Within HSE06, a tetragonal Ti$_4$RhAg(110) slab (P4/mmm, tetragonal) (4.2 Å thick layer) is found to have a work function of 3.95 eV.

Within HSE06, TiWO5 (Pmm2) is found to have a computed widest gap near the Fermi level of 1.401 eV and a computed gap between filled and empty levels of 1.401 eV.